Simulation summary

With r2SCAN+rVV10 with HSE06 band edges, we obtain for the cobalt(II,III) oxide (110)/germanium (110) interface, fit 2 a valence band discontinuity ΔEv (positive if higher in Co3O4) of -2.08 eV and a conduction band discontinuity ΔEc (positive if higher in Co3O4) of 0.448 eV. With r2SCAN+rVV10, we obtain for platinum monogermanide (101)/vanadium diboride (10-11) a work of separation (WoS) of 2.53 J/m^2, a shortest distance across the interface of 2.06 Å and a work function difference (PtGe minus VB2) of 0.256 eV. With r2SCAN+rVV10, we obtain for sodium (110)/protactinium (110), fit 2 a work of separation (WoS) of 0.904 J/m^2, a shortest distance across the interface of 3.30 Å and a work function difference (Na minus Pa) of -0.702 eV. Calculations on the cadmium selenide/CdSe0.875Te0.125 heterojunction on CdSe0.9375Te0.0625(001) with HSE06 + SOC yield a conduction band discontinuity ΔEc (positive if higher in CdSe0.875Te0.125) of 0.0460 eV, a valence band discontinuity ΔEv (positive if higher in CdSe) of -0.177 eV, a computed band gap Eg of CdSe of 1.37 eV and a computed band gap Eg of CdSe0.875Te0.125 of 1.24 eV. Calculations on lithium zinc phosphide (110)/TbNiSb (110) with r2SCAN+rVV10 yield a work of separation (WoS) of 1.16 J/m^2, a shortest distance across the interface of 2.29 Å and a potential step due to the interface dipole of 0.0772 eV. Calculations on a NiMnSb (110)/cadmium cyanamide (01-12) Schottky contact with r2SCAN+rVV10 with HSE06 band edges (remark: this method failed a lab check: a barrier's change between two metals on one substrate) yield an electron Schottky barrier of 1.65 eV and a hole Schottky barrier of 1.94 eV. Calculations on gold (100)/tin monoxide (001) with r2SCAN+rVV10 (remark: this method failed a lab check: work of separation) yield a work of separation (WoS) of 1.17 J/m^2. Calculations on a rhenium (0001)/strontium peroxide (001) Schottky contact with r2SCAN+rVV10 with HSE06 band edges (remark: this method failed a lab check: a barrier's change between two metals on one substrate) yield an electron Schottky barrier of 3.89 eV and a hole Schottky barrier of 0.815 eV. With r2SCAN+rVV10, we obtain for monolayer α-In2Se3 (octahedral In down) on W(110) (remark: the sheet didn't stay whole) an unrelaxed work of separation W_sep of 5.13 J/m^2, a sheet-to-surface distance of 1.97 Å, a contact work function of 4.99 eV and a change in E_vac after adding the 2D layer of -0.732 eV. With r2SCAN+rVV10, we obtain for silver (100)/iron diphosphide (101) a shortest distance across the interface of 2.52 Å and a potential step due to the interface dipole of -0.700 eV. Calculations on the GaAs0.1875Sb0.8125/gallium antimonide heterojunction on InAs(001) with HSE06 + SOC yield a conduction band discontinuity ΔEc (positive if higher in GaSb) of 0.245 eV, a valence band discontinuity ΔEv (positive if higher in GaAs0.1875Sb0.8125) of -0.0565 eV, a computed band gap Eg of GaAs0.1875Sb0.8125 of 0.422 eV and a computed band gap Eg of GaSb of 0.610 eV. Calculations on Pnma Bi2S3(100) on P21/m Bi2In4S9(001) with r2SCAN+rVV10 yield a work of separation (WoS) of 0.609 J/m^2, a shortest distance across the interface of 2.71 Å and a potential step due to the interface dipole of -0.199 eV.